First-principles data

PBEsol ΔSCF on HSE06 geometries gives a Zr atom (bonded to 7 O at 2.03 to 2.60 Å; 2.4 Å from the defect's centre; 3.9 Å into the amorphous ZrO2 from the interface) at an O vacancy (charge 0; 4.1 Å into the amorphous ZrO2 from the interface) in a stack of a-ZrO2/a-Al2O3 stack (remark: atoms' shifts narrowly missed their lab check; one small model of the interface; includes a wider rearrangement of the stack) a Zr 3d core-level shift with respect to the mean binding energy in the interior of a-ZrO2 without the defect of -1.20 eV, a ΔE_init(Zr 3d) relative to the mean binding energy inside defect-free a-ZrO2 of -0.54 eV and a Zr 3d final-state shift, referenced to the mean peak position in the interior of the pristine amorphous ZrO2 of -0.66 eV.